Simulation summary

r2SCAN+rVV10 gives a S-on-O substitution (site 3 of 4) in Fe2Bi5O12 (P-1) (1/24 substitution) (remark: not the ground state; doubtful: it includes the strain energy of another functional's geometry) a substitution energy of 2.1 eV.

r2SCAN+D3(BJ) predicts that a P-on-O substitution in AgBO2 (I-42d) (1/16 substitution) has a substitution energy of 3.9 eV.

DFT-PBEsol predicts that a Fe-on-Ru substitution in TaRuRhNi (Pmmm) (1/8 substitution) has a substitution energy of 0.2 eV.

optB88-vdW predicts that an As-on-Si substitution (5-fold site) in Y2NbIr4Si3 (P-4m2) (1/12 substitution) (remark: doubtful: it includes the strain energy of another functional's geometry) has a substitution energy of 1.0 eV.